Calculated properties

Q: What does rev-vdW-DF2 give for Al(CH3)2 adsorbed on Al-terminated γ-TiAl(110) (remark: some starts fell apart, so it may be short-lived)?
A: The shortest bond from adsorbate Al to surface Ti is 2.89 Å, the shortest bond from adsorbate Al to surface Al is 2.98 Å, the Al-C bond length within the adsorbate is 2.00 Å and the C-H bond length within the adsorbate is 1.10 Å.

Task: estimate the rev-vdW-DF2 result for Al(N(CH3)2) adsorbed on Al-terminated Al3Ti(110).
Answer: shortest bond from adsorbate Al to surface Ti 2.54 Å, shortest bond from adsorbate Al to surface Al 2.67 Å, shortest bond from adsorbate N to surface Al 2.12 Å, Al-N bond length within the adsorbate 1.94 Å and C-N bond length within the adsorbate 1.48 Å